{"formula": "rutile tungsten dioxide", "case": "(0 0 1) slab, 5.4-Å-thick slab", "xc": "DFT (PBE)", "work function φ [eV]": 3.85, "measured": "WO2 (P21/c): work function = 4.95 eV"}
{"formula": "In₆P₅As", "sg": "#21", "case": "neutral P vacancy (site 3 of 3), 24-atom simulation cell", "xc": "DFT (r2SCAN)", "mean radial shift ⟨Δr⟩ of the defect's first neighbours (negative if inward) [Å]": -0.146, "maximum host-atom displacement Δr_max [Å]": 0.481}
{"formula": "ilmenite-type lithium niobate", "sg": "#148", "case": "(0001) slab, 4.7-Å-thick slab", "xc": "DFT (PBEsol)", "ionization energy [eV]": 6.62}
{"formula": "TiNbO4", "case": "(100) film, about 10 Å thick ({110} on the underlying tetragonal axes), with S for the outermost O", "xc": "RPBE", "work function φ [eV]": 5.22}
{"formula": "Ti₂TaW₃", "sg": "#156", "case": "(112̄0) slab, 6.7-Å-thick slab", "xc": "DFT (r2SCAN)", "mean nearest-neighbour distance [Å]": 2.682, "film thickness t from the outermost nuclear positions [Å]": 4.566, "shortest interatomic distance [Å]": 2.636}
{"formula": "Pd2GeSi", "sg": "P21", "xc": "PET-MAD-S 1.6 (machine-learned potential)", "E_form [eV/atom]": -0.32}
{"formula": "TaNbC₂", "sg": "#166", "case": "(101̄0) slab, 4.6-Å-thick slab", "xc": "vdW-DF-cx", "DOS near EF (about ±0.2 eV) [states/eV per atom]": 0.480}
{"formula": "epsilon-ditungsten carbide", "case": "neutral W interstitial, 27-atom simulation cell", "xc": "MS2", "DOS near EF (about ±0.4 eV) [states/eV per atom]": 0.454}